{"formula": "clean W(110) vs. a-Si3N4, σ(NH2) = 4.3 nm⁻², σ(NH) = 4.3 nm⁻²", "case": "initial uptake of Mo(CO)6 after the inhibitor aniline (100 Pa; a layer with a one-molecule gap in each cell wherever it stays), 10 Pa precursor partial pressure", "xc": "transition-state theory on optB88-vdW//r2SCAN+rVV10 (no better than guessing on published processes)", "remark": "r2SCAN+rVV10 missed its lab check on sticking probabilities; first steps on ideal surfaces, not a film's selectivity; one patch of a glass that a learned potential made; the slab has a lower form; this approach missed its lab check on selectivity; uptake on W(110) may be too high", "log10 of the relative uptake rate on W(110) versus Si3N4 at 150 °C": 10.4, "log10 of the relative uptake rate on W(110) versus Si3N4 at 250 °C": 9.2, "log10 of the relative uptake rate on W(110) versus Si3N4 at 350 °C": 8.4}